Simulation summary

r2SCAN+SOC run on HfTa2C3 in I4/mmm, (001) surface, 13.5 Å film finished: work function φ = 3.60 eV
GGA-PBE run on TaNbP2 in P-6m2 finished: density of states N(E) averaged over approximately E_F ± 0.4 eV = 0.242 states/eV per atom
PBE+U run on trirutile iron(III) tellurate, (001) surface, 17.9 Å film (remark: not the ground state) finished: net magnetic moment μ = 1.11 μB/atom
r²SCAN run on MnP-type palladium monosilicide in Pnma, no. 62, (100) surface, 11.1 Å film (remark: doubtful: it includes the strain energy of another functional's geometry) finished: surface energy per unit area = 1.66 J/m²
GGA-PBE run on Ge2LaPd2 in Fmmm, no. 69, under +1.6% of biaxial strain in the (110) plane (on the ordered crystal's own axes) finished: cell length a = 6.123 Å, unit-cell edge length b = 6.339 Å, lattice parameter c = 10.36 Å
GGA-PBE run on w-BN in P63mc, (11-20) surface, 6.4 Å film finished: electron affinity χ = 2.86 eV [experimental value: BN (cubic, F-43m): electron affinity = -0.3 eV]
GGA-PBE run on As2Co2Sr in I4/mmm, no. 139, (101) surface, 7.5 Å film finished: net magnetic moment μ = 0.00 μB/atom
GGA-PBE run on Cd2SSe in P3m1, no. 156, (11-20) surface, 8.6 Å film finished: surface energy per unit area = 0.25 J/m²